- Rb2PdCr2Te4 (space group No. 70): r²SCAN+rVV10 modulus of rigidity (G) 7 GPa, Young's modulus 19 GPa
- Ti4NbAl (space group No. 156): r2SCAN modulus of rigidity (G) 59.9 GPa, Young's modulus 154 GPa
- TlZn2AuO4 (space group No. 166): r2SCAN modulus of rigidity (G) 30 GPa, Young's modulus 84 GPa
- Mn3Al2B (space group No. 213): r2SCAN modulus of rigidity (G) 87 GPa, Young's modulus 195 GPa
- Ba2MnO3 (space group No. 15): r²SCAN+U modulus of rigidity (G) 36 GPa, Young's modulus 93 GPa
- Fe6NiRh4Ga (space group No. 47): r2SCAN modulus of rigidity (G) 90 GPa, Young's modulus 234 GPa
- Sr3CoFeO5 (space group Cm): r²SCAN+U modulus of rigidity (G) 60 GPa, Young's modulus 152 GPa
- EuGe2-type strontium digermanide: r2SCAN modulus of rigidity (G) 33 GPa, Young's modulus 81 GPa
- SrTh2H6 (space group No. 164): r2SCAN modulus of rigidity (G) 25 GPa, Young's modulus 67 GPa
- Ti4CO4 (space group No. 12): r2SCAN modulus of rigidity (G) 113 GPa, Young's modulus 277 GPa
- CaMnBeP2 (space group P21/m): r2SCAN modulus of rigidity (G) 54 GPa, Young's modulus 130 GPa
- Mn4OsIr2Ga (space group No. 139): r2SCAN modulus of rigidity (G) 107 GPa, Young's modulus 270 GPa